DFT results

Formula; System; Functional; Remark; Result
clean Rh(111); ordered monolayer of the phosphonic acid C6H7O3P (R-PO(OH)2 → RPO3* + H2, R = phenyl), 2-molecule cell, 4.6 molecules/nm²; optB88-vdW on rev-vdW-DF2 geometries; not checked against measurements; monolayer formation energy per molecule from the uncoated substrate and the vapor (negative values favorable) -1.37 eV
pristine (110) surface of rutile TiO2; ordered monolayer of the thiol C10H5F17S (R-SH → RS* + H*, R = 1H,1H,2H,2H-perfluorodecyl, H* on a surface anion), 1-molecule cell, 2.61 molecules/nm²; rev-vdW-DF2; "not checked against measurements; sensitive to the slab's thickness"; "monolayer formation energy per molecule from the uncoated substrate and the vapor (negative values favorable) -1.49 eV; ΔE_rxn per unit area (vs uncoated surface + gas, negative if exothermic) -3.9 eV/nm²"